{"compound": "interstitial Cu at the Σ5 (210)[001] symmetric tilt grain boundary in diamond-cubic Si", "system": "charge +1, one solute atom per 0.99 nm²", "method": "PBEsol", "remark": "not checked against measurements; no finite-size charge correction", "segregation energy from an interstitial site in bulk Si (negative if bound) (most stable site) [eV]": -0.42}
{"compound": "GaN", "space_group": "P63mc", "system": "wurtzite structure, under a constant hydrostatic pressure of 4 GPa, in shear on (0001) along [1-100], other stresses relaxed, stress and strain counted from the hydrostatic state", "method": "r²SCAN", "volume change (at 1.4% shear strain) [%]": 0.0, "volume change (at 3.5% shear strain) [%]": 0.0, "volume change (at 7% shear strain) [%]": -0.1, "volume change (at 10.5% shear strain) [%]": -0.3, "volume change (at 14% shear strain) [%]": -0.5, "volume change (at 17.5% shear strain) [%]": -0.8}
{"compound": "AlMeCl2 adsorbed on bare Mo(110)", "system": "coverage 0.89 per nm², reacted: split into AlCH3 (on Mo) and 2 × Cl (on Mo), 2 Al-Cl bonds opened", "method": "rev-vdW-DF2", "remark": "the same calculation in r2SCAN+rVV10 missed its lab check; counts from the monomer, though the vapour can be largely dimers; other products may be lower", "reactive adsorption energy from the gas (negative if exothermic) [eV]": -3.46}
{"compound": "amorphous Al2O3 with 7.2 F atoms/nm²", "system": "surface Al atom (bonded to 4 O; 2.9 Å below the surface's top heavy atom; one of 2 alike)", "method": "HSE06 ΔSCF on r2SCAN+rVV10 geometries", "remark": "its lab check passed, but had no case like this; one small patch, and a learned potential made the glass; the surface is metastable, as it has a lower form", "core-level Al 2p3/2 binding-energy shift (relative to the substrate's own line) [eV]": -0.68}
{"compound": "t-phase ZrO2 (P42/nmc) doped with 3.12% Sc (cation-site basis) and 1.56% F (anion-site basis)", "system": "stress-free, one quasi-random Zr31ScO63F cell", "method": "r2SCAN+rVV10", "effective coordination number of F": 3.0, "mean bond length of F [Å]": 2.236}
{"compound": "the gas-phase dissociation CF2BrCF2Br⁺ → CF2BrCFBr⁺ + F", "system": "parent molecule: 1,2-dibromotetrafluoroethane", "method": "ωB97M-V//ωB97X-D3(BJ)", "remark": "not checked against measurements", "dissociation energy at 0 K [eV]": 2.81}
{"compound": "flake-C13 adsorbed on Ru(0001)", "system": "flake-C13: three fused rings of six bare carbon atoms, around one that they share", "method": "rev-vdW-DF2", "net Bader charge on the adsorbate [e]": -2.34, "work function change on adsorption (one adsorbate per 1.59 nm²) [eV]": -0.01, "highest harmonic wavenumber of the adsorbate [cm-1]": 1281}
{"compound": "dissociation of adsorbed CFO into adsorbed CF and O on Rh(111)", "method": "rev-vdW-DF2", "remark": "this method missed its lab check", "activation barrier from the adsorbed reactant [eV]": 1.51}